Simulation summary

At the DD-PBE0 on HSE06 geometries level, Ir(Si) in 4H-silicon carbide [#186] (4H polytype, charge 0, spin 1/2, on the hexagonal site of Si, about Cs symmetry, nucleus: Si with 4 C at 1.88 to 1.90 Å, 3.1 Å from the atom with the most spin, mean of 2 alike) (remark: the isotropic part lacks core polarization) shows an isotropic ²⁹Si hyperfine coupling a of -12.2 MHz and an axial ²⁹Si hyperfine coupling b (A∥ = a + 2b) of -0.79 MHz.